Relaxed structures from a DFT study of a free-standing 0.65 nm thick (11-20) film of MoP (P-6m2); 4 atomic layers, with 5.6 N atoms/nm² adsorbed in an ordered layer on the top face

They can include metastable forms, forms that only their symmetry keeps from distorting, and reference structures, such as a clean host or a free molecule. Many lattices were held, and may come from another functional.

A film (4 Mo, 1 N and 4 P atoms), relaxed in PBEsol:
9
Lattice="3.1801 0 0 0 5.6048 0 0 0 19.9" pbc="T T F"
P 1.605 4.684 7.453
Mo 0.015 2.924 7.773
Mo 0.016 0.016 9.076
P 1.606 1.882 9.184
Mo 0.016 2.871 10.749
P 1.605 4.726 10.727
Mo 0.015 0.157 12.312
P 1.605 2.073 12.495
N 0.014 5.014 13.793

A film (4 Mo, 1 N and 4 P atoms), relaxed in PBEsol:
9
Lattice="3.1801 0 0 0 5.6048 0 0 0 19.9" pbc="T T F"
P 1.606 4.834 7.339
Mo 0.016 3.068 7.768
Mo 0.016 0.044 9.067
P 1.606 1.917 9.094
P 1.606 4.657 10.643
Mo 0.016 2.789 10.743
Mo 0.015 0.185 11.98
P 1.604 1.919 12.44
N 0.013 2.132 13.131

A film (4 Mo, 1 N and 4 P atoms), relaxed in PBEsol:
9
Lattice="3.1801 0 0 0 5.6048 0 0 0 19.9" pbc="T T F"
P 1.55 4.66 7.348
Mo 3.143 2.872 7.767
P 1.553 1.746 9.097
Mo 3.138 5.484 9.05
P 1.548 4.558 10.643
Mo 3.152 2.699 10.723
Mo 0.128 5.544 12.364
P 1.556 2.058 12.46
N 1.592 5.001 13.27

A film (4 Mo, 1 N and 4 P atoms), relaxed in PBEsol:
9
Lattice="3.1801 0 0 0 5.6048 0 0 0 19.9" pbc="T T F"
P 1.663 4.733 7.363
Mo 0.054 2.978 7.882
Mo 0.082 5.585 9.091
P 1.644 1.82 9.202
P 1.712 4.607 10.605
Mo 0.01 2.708 10.849
Mo 0.194 5.308 12.183
P 1.454 1.936 12.63
N 0.478 3.546 12.844

A film (4 Mo, 1 N and 4 P atoms), relaxed in PBEsol:
9
Lattice="3.1801 0 0 0 5.6048 0 0 0 19.9" pbc="T T F"
P 1.605 4.715 7.487
Mo 0.015 2.95 7.868
P 1.605 1.846 9.22
Mo 0.015 5.586 9.169
Mo 0.015 2.758 10.847
P 1.605 4.651 10.789
Mo 0.015 0.506 12.106
P 1.605 2.461 12.872
N 1.605 0.742 13.255

A film (4 Mo, 1 N and 4 P atoms), relaxed in r2SCAN:
9
Lattice="3.1801 0 0 0 5.6048 0 0 0 19.9" pbc="T T F"
P 1.605 4.726 7.453
Mo 0.015 2.941 7.814
P 1.605 1.852 9.183
Mo 0.015 5.582 9.167
Mo 0.015 2.739 10.847
P 1.605 4.651 10.801
Mo 0.015 0.503 12.135
P 1.605 2.455 12.904
N 1.605 0.767 13.311

A film (4 Mo, 1 N and 4 P atoms, net moment 2.3 μB), relaxed in r2SCAN:
9
Lattice="3.1801 0 0 0 5.6048 0 0 0 19.9" pbc="T T F"
P 1.605 4.745 7.429
Mo 0.015 2.956 7.81
Mo 0.015 0.003 9.165
P 1.605 1.835 9.198
P 1.605 4.644 10.799
Mo 0.015 2.733 10.855
Mo 0.015 0.48 12.153
P 1.605 2.453 12.891
N 1.605 0.762 13.314
